Calculated properties

CsMnC3N3 in Fm-3m, -1.5% uniaxial strain along [111]
functional: WC
DOS within ~0.4 eV of E_F: 0.226 states/eV per atom
spin polarization near the Fermi level: -92.71 %
largest local magnetic moment (spin contribution): 1.399 μB

NbMoRuCo in F4̄3m, uniaxial strain ∥ [111]: -1.2%
functional: DFT-r2SCAN
DOS within ~0.2 eV of E_F: 0.881 states/eV per atom
average v_F: 3.262 10⁵ m/s
spin polarization near the Fermi level: 3.39 %
largest local magnetic moment (spin contribution): 1.941 μB

SnSc₄Te₇ in P3̄m1
functional: r2SCAN+rVV10
m_e*: 0.73 m0

ordered Cd₀.₂₅Zn₀.₇₅Te in I4̄2m
functional: DFT-PBEsol
volume per atom: 29.4 A^3/atom